Computed values

When the (011) surface plane of GeIr [No. 62] is calculated with RPBE, the RPBE-calculated hydrogen adsorption energy ΔE_H* is -0.40 eV, the RPBE-calculated oxygen adsorption energy ΔE_O* is 1.42 eV and the RPBE adsorption energy of H relative to that of O is -1.82 eV.